Within rev-vdW-DF2, the reaction 2 Ni(PF3)4(g) + 3 AlI3(g) + 9/2 H2(g) → Ni2Al3(s) + 8 PF3(g) + 9 HI(g) (remark: this method missed its lab check, putting depositions too far uphill) is found to have an electronic reaction energy of 8.84 eV, a reaction free energy with each gas at 1 bar (200 °C) of 2.59 eV, a reaction free energy with each gas at 1 bar (300 °C) of 1.43 eV and a reaction free energy with each gas at 1 bar (400 °C) of 0.30 eV. anatase TiO2 with 1 Sb for Ti and 1 N for O in 16 formula units (lowest arrangement found, stress-free, space group Pm, the ideal anatase cell's axes a ≤ b) was studied in LDA (remark: not checked against measurements), where its lattice constant a equals 3.749 Å, its lattice constant b equals 3.758 Å, its lattice constant c equals 9.541 Å and its volume per formula unit equals 33.61 Å³. N_i in cubic gallium arsenide (charge -1, Cs symmetry, local vibrational mode: the 2nd highest of 3) was studied in HSE06 at r2SCAN's lattice, where its harmonic wavenumber (64-site cell, one k-point) equals 624 cm-1. Li on Hf's site in monoclinic HfO2 in P21/c (charge -1, C1 symmetry, local vibrational mode: the only one, mainly a stretch of O-O) was studied in r²SCAN (remark: its lab check passed, but had no case like this; may lie within the host's longitudinal optical band), where its isotope shift of the harmonic wavenumber (¹⁸O in place of ¹⁶O at the defect's O) equals -23.6 cm-1 and its isotope shift of the harmonic wavenumber (¹⁸O in place of ¹⁶O at an O 1.49 Å from the defect's O) equals -24.6 cm-1. the aqueous Si-O bond scission in Si(NH2)(OH)2-OSiH3, a silicon oxynitride cluster, by HF in the presence of HCl (3 further explicit waters, etchant at 1 mol/L, its parts already together, associative path) was studied in ωB97M-V/C-PCM//B3LYP-D4 (remark: this method missed its lab check), where its Gibbs energy of the reactant complex relative to the separated reactants (25 °C) equals -35.7 kJ/mol, its Gibbs energy of the first transition state relative to the separated reactants (Si-F forms, 25 °C) equals -17.4 kJ/mol, its Gibbs energy of the first intermediate relative to the separated reactants (adduct, 25 °C) equals -53.6 kJ/mol, its Gibbs energy of the second transition state relative to the separated reactants (H transfer, 25 °C) equals -30.3 kJ/mol, its Gibbs energy of the second intermediate relative to the separated reactants (adduct, 25 °C) equals -27.5 kJ/mol and its Gibbs energy of the third transition state relative to the separated reactants (Si-O breaks, 25 °C) equals -22.5 kJ/mol. Within PBEsol, zb-Zn0.67Mg0.33O with 8.33% Se on the anion sublattice (stress-free, one quasi-random Zn32Mg16O44Se4 cell) (remark: not checked against measurements) is found to have an energy relative to the wurtzite phase of 23.0 meV per formula unit. Within HSE06 ΔSCF on r2SCAN geometries, an O atom (neighbours Ga at 1.86 Å (which has 5 O), Ga at 1.90 Å (4 O), Zn at 2.03 Å (5 O); 2.73 Å from the defect) at interstitial H (charge -1; as H on metal; nearest metals Ga at 1.6 Å, Ga at 1.8 Å, Ga at 2.8 Å, In at 3.0 Å and Ga at 3.2 Å) in amorphous indium gallium zinc oxide with an atomic ratio of In:Ga:Zn = 1:2:1 (remark: not checked against measurements; a learned potential made the glass; usually not the lowest form at this charge; without the cell's charged background, about 0.2 eV higher per unit of positive charge) is found to have a core-level O 1s binding-energy shift (relative to its element's mean in the defect-free film) of -0.60 eV. a 4-atom Co cluster on α-cristobalite SiO2(101) at 4.9 Cl nm⁻² (lowest flat-lying form) was studied in r2SCAN+rVV10 (remark: a lower flat form between the capping groups may have been missed; the flat form may be barely stable, or a saddle), where its shortest Co-Co distance within the cluster equals 2.17 Å, its shortest distance to a surface Cl atom equals 3.32 Å, its net Bader charge on the cluster equals 0.08 e, its net Hirshfeld spin moment on the cluster equals 10.0 μB and its adhesion energy against the free cluster frozen in this shape (positive if bound) equals 0.31 eV. Within PBE0-D3(BJ) on r2SCAN+rVV10 geometries, the reaction Sr-O + H2 → Sr-H + H-O of one molecule with one Sr-O bond in glassy SrTiO3 (at one 2.47 Å bond picked for a low product, with the attacked Sr bonded to 8 O, and the leaving O to 1 Ti and 2 Sr at angles of 102° and 117° to the bond) (remark: not checked against measurements; a learned potential made the glass; other bonds change too; the search is unsure in glasses with a metal) is found to have an energy of the molecule beside the bond before it reacts (relative to the free gas and the empty glass) of 0.20 eV. Within PBEsol ΔSCF on r2SCAN+rVV10 geometries, an F atom (bonded to Al of the surface; the lower in binding energy of 2 such; one of 2 alike) of reacted hexafluorobutadiene (split into 3 × F (on Al) and C4F3 (on Al and N)) on clean AlN(10-10) slab (coverage 1.08 per nm²) (remark: not checked against measurements; other products may be lower) is found to have a core-level F 1s binding-energy shift (relative to F bonded to C in gaseous C4F6, a weighted mean over 6 such atoms) of -5.32 eV. Pt_i in zinc-blende Ge0.5Si0.5 in F-43m (ordered model, neutral) was studied in r2SCAN + T-matrix and Boltzmann transport (remark: this method missed its lab check; may not be converged in the phonon mesh; the real, disordered material conducts heat much less well; rough, as an atom is too loosely held to be harmonic), where its lattice thermal conductivity at 300 K (1e17 defects/cm³) equals 124 W/(m K), its lattice thermal conductivity at 300 K (1e18 defects/cm³) equals 109 W/(m K), its lattice thermal conductivity at 300 K (1e19 defects/cm³) equals 71.9 W/(m K) and its lattice thermal conductivity at 300 K (1e20 defects/cm³) equals 27.7 W/(m K). Within ωB97M-V//r2SCAN+rVV10, the ligand transfer F* + Hhfac → hfac* + HF, which hands hfac to a top Zr atom (originally bonded to 6 F) on (100) face of β-ZrF4 (1.54 nm² cell) (remark: not checked against measurements) is found to have an energy of the most strongly bound state found (relative to the separated reactants) of -1.49 eV and a reaction energy (from the most strongly bound state found to the separated products) of 0.82 eV. Within PBEsol on HSE06 geometries, N on Ge's site next to Si on Ge's site in diamond-cubic Ge in Fd-3m (at the measured lattice, charge 0, spin 1/2, about Cs symmetry, nucleus: Ge with 4 Ge at 2.45 Å, 6.16 Å from the atom with the most spin) (remark: the isotropic part lacks core polarization) is found to have an isotropic ⁷³Ge hyperfine coupling a of -10.4 MHz and an axial ⁷³Ge hyperfine coupling b (A∥ = a + 2b) of -0.84 MHz. interstitial-type O defect near the boundary of non-crystalline HfO2 on non-crystalline In2O3 (1.4 Å into the amorphous In2O3 from interface 1, bonded to 2 In + 1 O at charge +2, bonded to 4 In at charge -2) was studied in HSE06 (remark: one site in one model; a metastable level; the glass itself may hold the carrier; includes a wider rearrangement of the stack; the defect moves or rebonds away from this site; not converged with the cell's size; its depth differs with its charge; this method missed its lab check), where its transition level above valence band of amorphous In2O3 (+2/+1) equals 1.68 eV, its transition level below conduction band of amorphous In2O3 (+2/+1) equals 0.35 eV, its transition level above valence band of amorphous HfO2 (+2/+1) equals 1.96 eV and its transition level below conduction band of amorphous HfO2 (+2/+1) equals 3.60 eV. Within HSE06, the Li_Zn–Ag_Zn pair in wurtzite zinc oxide (charge 0, spin 1, about Cs symmetry, nucleus: O with 3 Zn at 1.95 to 1.99 Å and 1 Ag at 2.12 Å, 2.12 Å from the atom with the most spin, mean of 2 alike) is found to have an isotropic ¹⁷O hyperfine coupling a of -11.1 MHz, an axial ¹⁷O hyperfine coupling b (A∥ = a + 2b) of -11.5 MHz, a quadrupole coupling eQVzz/h of ¹⁷O of -2.15 MHz, a field-gradient asymmetry η of 0.32, a net spin on the atom (in its Voronoi cell) of 0.170 electrons and a net s spin on the atom (in its PAW sphere) of 0.004 electrons. The reaction B2H6(g) → BH3* + BH3(g) (dissociative adsorption) at two neighbouring rebonded atoms at a step's foot (bare Si and bare Si) on 2×1-reconstructed Si(001) with rebonded SB steps, otherwise H-terminated (4.73 nm² cell) was studied in RPBE//r2SCAN+rVV10 (remark: not checked against measurements; other bonds change too), where its reaction energy (from the separated reactants to the separated products) equals -0.07 eV.